Within r²SCAN+U, YCrSbO<sub>6</sub> [P-31c] is found to have an O NQCC (absolute value) of 3.91 MHz and a highest-frequency O NQR line of 1.05 MHz.

MgZrGaAl [Pmmm] was studied in r2SCAN, where its Zr NQCC (absolute value) equals 3.93 MHz, its highest-frequency Zr NQR line equals 1.13 MHz, its main component V<sub>zz</sub> of the EFG tensor at Ga equals 7.52 ×10²¹ V/m², its quadrupole asymmetry parameter for gallium equals 0.71, its Ga NQCC (absolute value) equals 31.1 MHz and its highest-frequency Ga NQR line equals 16.8 MHz.

Within r²SCAN+U, Na<sub>2</sub>Co<sub>3</sub>Cl<sub>8</sub> [R-3m] is found to have a Co NQCC (absolute value) of 84.1 MHz and a highest-frequency Co NQR line of 17.4 MHz.

Within r2SCAN, Y<sub>2</sub>MgGeO<sub>6</sub> [R-3] is found to have an O NQCC (absolute value) of 2.96 MHz and a highest-frequency O NQR line of 0.837 MHz.

Zn<sub>2</sub>NI [Pnma] was studied in r2SCAN, where its I NQCC (absolute value) equals 143 MHz and its highest-frequency I NQR line equals 40.3 MHz.

ScPd<sub>9</sub>Al<sub>2</sub> [P4/mmm] was studied in r2SCAN, where its Al NQCC (absolute value) equals 0.344 MHz and its highest-frequency Al NQR line equals 0.103 MHz.

Within r2SCAN, Sr<sub>2</sub>Rh<sub>3</sub>CuSn<sub>4</sub> [P-4m2] is found to have a Cu NQCC (absolute value) of 12.6 MHz and a highest-frequency Cu NQR line of 6.29 MHz.

Rb<sub>2</sub>Ce<sub>2</sub>ZrSe<sub>6</sub> [C2/m] was studied in r²SCAN+rVV10, where its Zr NQCC (absolute value) equals 3.30 MHz and its highest-frequency Zr NQR line equals 0.904 MHz.

SrMg2Ag4Zn [R-3m] was studied in r2SCAN, where its Mg NQCC (absolute value) equals 5.27 MHz, its highest-frequency Mg NQR line equals 1.58 MHz, its main component V<sub>zz</sub> of the EFG tensor at Zn equals 0.47 ×10²¹ V/m², its quadrupole asymmetry parameter for zinc equals 0.00, its Zn NQCC (absolute value) equals 1.39 MHz and its highest-frequency Zn NQR line equals 0.416 MHz.

Within r2SCAN, LaPt<sub>2</sub>O<sub>4</sub> [I4<sub>1</sub>/a] is found to have an O NQCC (absolute value) of 6.38 MHz and a highest-frequency O NQR line of 1.76 MHz.

Zr2InN [Cmcm] was studied in r2SCAN, where its N NQCC (absolute value) equals 0.167 MHz and its highest-frequency N NQR line equals 0.154 MHz.

Within r2SCAN, LaYMgZn [P4mm] is found to have a Zn NQCC (absolute value) of 2.15 MHz and a highest-frequency Zn NQR line of 0.645 MHz.

Ag<sub>6</sub>SbAsS<sub>6</sub> [R3] was studied in r2SCAN, where its As NQCC (absolute value) equals 130 MHz and its highest-frequency As NQR line equals 64.8 MHz.

Cs<sub>2</sub>RbAg<sub>3</sub>Sb<sub>2</sub> [R-3m] was studied in r²SCAN+rVV10, where its Sb NQCC (absolute value) equals 63.8 MHz and its highest-frequency Sb NQR line equals 19.1 MHz.

Within r²SCAN+rVV10, C<sub>3</sub>H<sub>10</sub>ClN<sub>3</sub>S [P-1] is found to have a Cl NQCC (absolute value) of 3.09 MHz and a highest-frequency Cl NQR line of 1.73 MHz.

Rb2H2Se [C2/c] was studied in r²SCAN+rVV10, where its H NQCC (absolute value) equals 0.210 MHz, its highest-frequency H NQR line equals 0.158 MHz, its main component V<sub>zz</sub> of the EFG tensor at Se equals -0.79 ×10²¹ V/m² and its quadrupole asymmetry parameter for selenium equals 0.19.

CuAu-I GaAlAs<sub>2</sub> was studied in r2SCAN, where its Al NQCC (absolute value) equals 0.133 MHz, its highest-frequency Al NQR line equals 0.040 MHz, its main component V<sub>zz</sub> of the EFG tensor at As equals -5.06 ×10²¹ V/m², its quadrupole asymmetry parameter for arsenic equals 0.94, its As NQCC (absolute value) equals 38.1 MHz and its highest-frequency As NQR line equals 21.7 MHz.

Within r²SCAN+rVV10, Cs<sub>6</sub>OCl<sub>4</sub> [R-3c] is found to have an O NQCC (absolute value) of 0.083 MHz and a highest-frequency O NQR line of 0.025 MHz.

Sc3Cu2In [P4/mmm] was studied in r2SCAN, where its In NQCC (absolute value) equals 134 MHz and its highest-frequency In NQR line equals 22.3 MHz.

Within r2SCAN, NaIn<sub>2</sub>F<sub>7</sub> [Cmmm] is found to have an In NQCC (absolute value) of 41.1 MHz and a highest-frequency In NQR line of 6.31 MHz.

Within r2SCAN, LaCu<sub>4</sub>Ga<sub>8</sub> [I4/mmm] is found to have a Cu NQCC (absolute value) of 9.50 MHz and a highest-frequency Cu NQR line of 5.00 MHz.

La<sub>4</sub>Bi<sub>2</sub>Te [I-42d] was studied in r²SCAN+rVV10, where its Bi NQCC (absolute value) equals 119 MHz, its highest-frequency Bi NQR line equals 19.9 MHz, its main component V<sub>zz</sub> of the EFG tensor at Te equals 9.07 ×10²¹ V/m² and its quadrupole asymmetry parameter for tellurium equals 0.00.

Within r²SCAN+rVV10, KMnPaSe<sub>4</sub> [P2<sub>1</sub>/m] is found to have a Mn NQCC (absolute value) of 24.1 MHz and a highest-frequency Mn NQR line of 6.84 MHz.

BaCu<sub>2</sub>Te<sub>2</sub> [I4/mmm] was studied in r²SCAN+rVV10, where its Cu NQCC (absolute value) equals 0.424 MHz, its highest-frequency Cu NQR line equals 0.212 MHz, its main component V<sub>zz</sub> of the EFG tensor at Te equals 0.85 ×10²¹ V/m² and its quadrupole asymmetry parameter for tellurium equals 0.00.

Zr<sub>2</sub>NbAl [Cmcm] was studied in r2SCAN, where its Nb NQCC (absolute value) equals 17.6 MHz, its highest-frequency Nb NQR line equals 2.90 MHz, its main component V<sub>zz</sub> of the EFG tensor at Al equals -0.37 ×10²¹ V/m², its quadrupole asymmetry parameter for aluminum equals 0.14, its Al NQCC (absolute value) equals 1.30 MHz and its highest-frequency Al NQR line equals 0.390 MHz.

Within r2SCAN, Zr2MoPd [P4/mmm] is found to have a Mo NQCC (absolute value) of 4.56 MHz, a highest-frequency Mo NQR line of 1.37 MHz, a main component V<sub>zz</sub> of the EFG tensor at Pd of -9.31 ×10²¹ V/m², a quadrupole asymmetry parameter for palladium of 0.00, a Pd NQCC (absolute value) of 149 MHz and a highest-frequency Pd NQR line of 44.6 MHz.

Within r2SCAN, Sc2BiAs [P63/mmc] is found to have a Bi NQCC (absolute value) of 114 MHz, a highest-frequency Bi NQR line of 19.0 MHz, a main component V<sub>zz</sub> of the EFG tensor at As of 0.34 ×10²¹ V/m², a quadrupole asymmetry parameter for arsenic of 0.00, an As NQCC (absolute value) of 2.53 MHz and a highest-frequency As NQR line of 1.26 MHz.

Within r2SCAN, Ca<sub>2</sub>Sc<sub>2</sub>Sn<sub>2</sub>O [I4/mmm] is found to have a Sc NQCC (absolute value) of 8.92 MHz, a highest-frequency Sc NQR line of 1.85 MHz, a main component V<sub>zz</sub> of the EFG tensor at Sn of -1.61 ×10²¹ V/m², a quadrupole asymmetry parameter for tin of 0.00, a main component V<sub>zz</sub> of the EFG tensor at O of -0.18 ×10²¹ V/m² and a quadrupole asymmetry parameter for oxygen of 0.00.

La3GeSb [Cmcm] was studied in r²SCAN+rVV10, where its Sb NQCC (absolute value) equals 103 MHz and its highest-frequency Sb NQR line equals 29.5 MHz.

NbPd<sub>2</sub>Al<sub>3</sub> [P4/mmm] was studied in r2SCAN, where its Pd NQCC (absolute value) equals 53.7 MHz and its highest-frequency Pd NQR line equals 16.1 MHz.

Within r²SCAN+rVV10, BaAg6Bi2 [P4/mmm] is found to have a Bi NQCC (absolute value) of 557 MHz and a highest-frequency Bi NQR line of 92.8 MHz.

Sr<sub>2</sub>GdRuO<sub>6</sub> [I4/m] was studied in r2SCAN, where its Gd NQCC (absolute value) equals 13.0 MHz, its highest-frequency Gd NQR line equals 6.51 MHz, its main component V<sub>zz</sub> of the EFG tensor at Ru equals 1.51 ×10²¹ V/m², its quadrupole asymmetry parameter for ruthenium equals 0.00, its Ru NQCC (absolute value) equals 16.8 MHz and its highest-frequency Ru NQR line equals 5.03 MHz.